DFT results

At the rev-vdW-DF2 level, atomic S on the TiN(100) surface (1.4 S atoms/nm², most stable site) shows a z(S) − z(top atoms of clean surface) of 2.55 Å, a shortest d(S–Ti) of 2.14 Å and a Bader charge on S of -0.79 e.
At the rev-vdW-DF2 level, atomic S on the N-terminated ε-TaN(10-11) surface (1.2 × 10¹⁴ S atoms/cm², lowest-energy position) shows a z(S) − z(top atoms of clean surface) of 0.95 Å, a shortest d(S–Ta) of 2.43 Å, a shortest d(S–N) of 2.83 Å and a Bader charge on S of -0.94 e.